Calculated properties

hexagonal MgY<sub>2</sub>Te<sub>4</sub> [No. 187], (0001) in-plane biaxial strain of +1% by DFT (PBE) => effective mass of electrons 1.07 mₑ